Within PBEsol on HSE06 geometries, a hafnium atom occupying a zirconium lattice site neighboring a titanium atom occupying a zirconium lattice site in monoclinic ZrO₂ (P2₁/c, monoclinic) (charge -1, spin 1/2, about C1 symmetry, nucleus: Zr with 7 O at 2.06 to 2.29 Å, 3.43 Å from the atom with the most spin) is found to have a net spin within the atom's Voronoi cell of 0.009 electrons. Within PBEsol on HSE06 geometries, an yttrium atom occupying a hafnium lattice site neighboring an yttrium atom occupying a hafnium lattice site in m-HfO₂ (charge -1, spin 1/2, about C1 symmetry, nucleus: O with 3 Hf at 2.05 to 2.16 Å, 2.63 Å from the atom with the most spin) (remark: a lower, rearranged state exists) is found to have a ¹⁷O A_iso of -10.5 MHz, an anisotropic ¹⁷O hyperfine coupling constant b (A∥ = a + 2b) of -19.9 MHz, a nuclear quadrupole coupling constant of ¹⁷O of -1.90 MHz and a net spin within the atom's Voronoi cell of 0.128 electrons.